Calculated properties

1. monoclinic Au<sub>4</sub>PdIn (C2/m, monoclinic): r²SCAN formation energy per atom -0.18 eV/atom
2. cubic TiAuZn<sub>2</sub> (F-43m, cubic): vdW-DF formation energy per atom -0.27 eV/atom
3. tetragonal Hf<sub>3</sub>Ta<sub>5</sub>V<sub>4</sub> (I4mm, tetragonal): PET-OMat-S (machine-learned potential) formation energy per atom 0.09 eV/atom
4. trigonal InAl<sub>3</sub>N<sub>3</sub>P (P3m1, trigonal): GGA-PBEsol formation energy per atom -0.65 eV/atom
5. hexagonal Ti<sub>3</sub>Ru<sub>3</sub>GeSi<sub>2</sub> (P-62m, hexagonal): r²SCAN formation energy per atom -0.79 eV/atom
6. trigonal Ga<sub>9</sub>NAs<sub>8</sub> (P31m, trigonal): r²SCAN+rVV10 formation energy per atom -0.38 eV/atom
7. orthorhombic CaYSn<sub>2</sub> (Amm2, orthorhombic): BEEF-vdW formation energy per atom -0.63 eV/atom
8. cubic K<sub>2</sub>AgRhF<sub>6</sub> (Fm-3m, cubic): r²SCAN formation energy per atom -2.24 eV/atom
9. monoclinic In<sub>3</sub>AlNP<sub>3</sub> (Cm, monoclinic): HSE formation energy per atom -0.22 eV/atom
10. monoclinic ordered Ta<sub>0.75</sub>Nb<sub>0.25</sub>Al (Pm, monoclinic): MACE-MPA-0 (machine-learned potential) formation energy per atom -0.22 eV/atom
11. cubic ordered Rb<sub>1.25</sub>Li<sub>0.75</sub>O (P-43m, cubic): DFT-LDA (remark: doubtful: it includes the strain energy of another functional's geometry) formation energy per atom -1.22 eV/atom
12. tetragonal Ca<sub>2</sub>IrH<sub>5</sub> (I4mm, tetragonal): MACE-MPA-0 (machine-learned potential) formation energy per atom -0.67 eV/atom
13. tetragonal La<sub>6</sub>Zn<sub>4</sub>AlSn (I4/mmm, tetragonal): rev-vdW-DF2 (remark: doubtful: it includes the strain energy of another functional's geometry) formation energy per atom -0.41 eV/atom
14. orthorhombic W<sub>2</sub>B<sub>3</sub> (Imm2, orthorhombic): RPA@r²SCAN formation energy per atom -0.28 eV/atom
15. tetragonal CaRuNiSi<sub>2</sub> (I-4m2, tetragonal): GGA-PBEsol formation energy per atom -0.73 eV/atom
16. monoclinic Cu<sub>4</sub>Zr<sub>2</sub>Se<sub>5</sub>S (Cm, monoclinic): HSE formation energy per atom -0.94 eV/atom
17. Cd5S2Te3 (I-4m2): GGA-PBEsol formation energy per atom -0.46 eV/atom
18. Cs2Hg2Br2ICl3 (Pm): GGA-PBEsol formation energy per atom -1.18 eV/atom
19. rhombohedral Mg<sub>2</sub>HgZn<sub>2</sub>Se<sub>5</sub> (R3m, rhombohedral): vdW-DF3-opt2 (remark: doubtful: it includes the strain energy of another functional's geometry) formation energy per atom -0.78 eV/atom
20. orthorhombic Lu<sub>2</sub>Ni<sub>2</sub>Al (Immm, orthorhombic): optB88-vdW (remark: doubtful: it includes the strain energy of another functional's geometry) formation energy per atom -0.62 eV/atom
21. tetragonal Pt<sub>2</sub>PdZn<sub>4</sub> (I4/mmm, tetragonal): r²SCAN formation energy per atom -0.54 eV/atom
22. cinnabar (HgS): rev-vdW-DF2 formation energy per atom -0.23 eV/atom; vs observed: formation enthalpy -0.3014 eV/atom (red, 298 K)
23. Ga2Al2P3Sb (Cm): DFT-LDA (remark: doubtful: it includes the strain energy of another functional's geometry) formation energy per atom -0.36 eV/atom
24. BaAgAl6 (P4/mmm): AM05 (remark: doubtful: it includes the strain energy of another functional's geometry) formation energy per atom -0.15 eV/atom